Simulation summary

Formula; Case; Method; Remark; Impurity segregation energy at the most favourable site with respect to a substitutional lattice site in bulk IrAl (negative = exothermic) [eV]
Al substituting for Ir at the Σ3 (111)[1-10] symmetric tilt grain boundary in IrAl with the CsCl structure; antisite areal density 1/0.62 nm⁻²; DFT-PBEsol; not checked against measurements; -1.70